According to WC, AuIn (space group P2_1/m) has a density of electronic states g(E) within roughly 0.2 eV on either side of the Fermi level of 0.286 states/eV per atom and a Fermi velocity averaged over the Fermi surface of 11.14 10⁵ m/s.